Crystal, Symmetry, Theory, Result
Ti2Bi, I41/acd, r2SCAN, maximum local magnetic moment 1.21 μB; μ_0M_s 0.00 T; Fermi-level spin polarization magnitude 0.00 %
tetragonal Cu4 O5 W1, #79, r2SCAN, mean atomic volume 13.0 Å³/atom